ordered Mg0.25Zn0.75O (Pm-3m) by NEVPT2 -> Ni²⁺ ³T_2 absorption band energy 1.105 eV, E(³T_1(F)) of Ni²⁺ 1.88 eV, Ni²⁺ ³A_2 → ³T_1(P) transition energy 3.44 eV
forsterite (Mg2O4Si) (Pnma) by NEVPT2 -> Ni²⁺ ³T_2 absorption band energy 1.103 eV, E(³T_1(F)) of Ni²⁺ 1.87 eV, Ni²⁺ ³A_2 → ³T_1(P) transition energy 3.44 eV
B1 OZn by NEVPT2 -> Ni²⁺ ³T_2 absorption band energy 1.086 eV, E(³T_1(F)) of Ni²⁺ 1.85 eV, Ni²⁺ ³A_2 → ³T_1(P) transition energy 3.41 eV
Mg4Nb2O9 (P-3c1) by NEVPT2 -> Ni²⁺ ³T_2 absorption band energy 0.961 eV, E(³T_1(F)) of Ni²⁺ 1.63 eV, Ni²⁺ ³A_2 → ³T_1(P) transition energy 3.25 eV
MgHfO3 (R-3) by NEVPT2 -> Ni²⁺ ³T_2 absorption band energy 0.907 eV, E(³T_1(F)) of Ni²⁺ 1.55 eV, Ni²⁺ ³A_2 → ³T_1(P) transition energy 3.18 eV
ordered Mg0.5Cd0.5O (R-3m) by NEVPT2 -> Ni²⁺ ³T_2 absorption band energy 1.081 eV, E(³T_1(F)) of Ni²⁺ 1.82 eV, Ni²⁺ ³A_2 → ³T_1(P) transition energy 3.40 eV